With r2SCAN, we obtain for MoRuIrO6 [P3m1] (-0.5% biaxial strain in the (0001) plane) a lattice constant a of 3.463 angstrom, a c lattice constant of 8.339 angstrom, a ρ of 9.302 g/cm³, a nearest-neighbor distance averaged over all atoms of 2.078 angstrom, a shortest O nearest-neighbour distance of 2.039 angstrom and a maximum first-shell bond length around oxygen of 2.451 angstrom.